Calculated properties

r2SCAN+D4 gives MgZn5O6 (P-3m1) (+1% uniaxial strain along [0001]) a volume of 9.6 Å³/atom.